First-principles data

compound & symmetry & system & method & remark & axial hyperfine parameter b of ⁹¹Zr (defined by A∥ = a + 2b) [MHz] \\
\hline
monoclinic ZrO2 & P21/c & Hg on Zr's site, charge -1, spin 1/2, about C1 symmetry, nucleus: Zr with 7 O at 2.06 to 2.29 Å, 2.11 Å from the atom with the most spin & r2SCAN on HSE06 geometries & this charge is never the stable one; the isotropic part lacks core polarization; in a test radical the isotropic part was over 25% off the all-electron value & -1.34 \\